PBEsol run on Sc2AlN3 (P-3m1), -1% biaxial strain in the (0001) plane finished: ΔE vs. the undeformed cell = 3.573 meV/atom, direction-averaged in-plane stress σ_ip (positive for tension) = -5.600 GPa